Q: What does PBEsol give for Ta2In4O11 (space group No. 2)?
A: The average volume per atom is 13 Å^3/atom.

Q: What does PET-OMAD-S (machine-learned potential) give for ordered In0.8Al0.2P0.2Sb0.8 (space group No. 44)?
A: The average volume per atom is 31 Å^3/atom.

Q: What does r²SCAN give for AgSbSe (space group No. 62) (uniaxial strain ∥ [001]: +0.8%)?
A: The computed bandgap energy is 0.2 eV.

Task: estimate the LDA result for ordered Mg0.4Cd0.4Zn0.2S (space group No. 8) (remark: doubtful: it includes the strain energy of another functional's geometry).
Answer: ΔEf -1.1 eV atom⁻¹